Computed values

SrV2F12 (P21) was studied in r2SCAN+U+rVV10, where its sliding barrier ΔE$_{slide}$ equals 1.12 meV/Å² and its sliding energy barrier (higher value if there are two interlayer gaps) equals 1.12 meV/Å². CsInSe2 (C2/c) was studied in hybrid DFT (HSE06), where its computed minimum direct band gap equals 2.96 eV. ordered Mg$_{0.25}$Cd$_{0.75}$Te (Amm2) was studied in hybrid DFT (HSE06), where its computed minimum direct band gap equals 1.91 eV and its computed electronic band gap E$_g$ with SOC included equals 1.63 eV. dipotassium monosulfide (Pnma) was studied in hybrid DFT (HSE06), where its computed minimum direct band gap equals 3.44 eV. CsCdAs (P-6m2) was studied in r2SCAN+rVV10, where its magnetic moment per atom equals 0.00 μB per atom. Within DFT (r2SCAN), ZrIrSb (F-43m) is found to have a magnetic moment per atom of 0.00 μB per atom. Within hybrid DFT (HSE06), ordered Hf$_{0.25}$Ti$_{0.75}$O$_2$ (P2/c) is found to have a computed E$_g$ of 4.48 eV. The (2 1 0) surface of TiTa$_3$S$_6$ (Pmma) was studied in r2SCAN+rVV10, where its surface formation energy equals 1.34 J/m^2. Within r2SCAN+rVV10, L21 Fe$_2$NbGa is found to have a mean atomic volume of 13.4 Å^3/atom. Within DFT (r2SCAN), LaYPd$_6$ (P4/mmm) is found to have an elastic shear modulus of 53 GPa and a Young modulus of 140 GPa. Within DFT (r2SCAN), Hg$_2$CdZnS$_4$ (Pmm2) is found to have an elastic shear modulus of 19 GPa and a Young modulus of 51 GPa. Within DFT (r2SCAN), the (0 1 0) surface of YNiSi$_3$ (Cmmm) (slab: large) is found to have a hydrogen adsorption energy calculated with the r²SCAN functional of -0.64 eV, a sulfur adsorption energy calculated with the r²SCAN functional of -1.53 eV and an E$_{ads}$(H) − E$_{ads}$(S) (r2SCAN) of 0.89 eV.